{"compound": "Ta3NbAs6P2", "space_group": "Cm", "method": "PBE", "mean separation ⟨d⟩ between niobium and its 9 closest neighbors [angstrom]": 2.705, "mean separation ⟨d⟩ between tantalum and its 9 closest neighbors [angstrom]": 2.727}